First-principles data

crystal & symmetry & method & remark & E_mix (ref. TaNbWS6 and TaNbWSe6, both Cm) [meV per atom] \\
\hline
monoclinic NbS4Se2TaW & Cm & SevenNet-l3i5 (machine-learned potential) & doubtful: it includes the strain energy of another functional's geometry & -0.446 \\